DFT results

DFT (r2SCAN) run on Co3Ni3C [P-3m1] finished: energy of formation = 0.06 eV per atom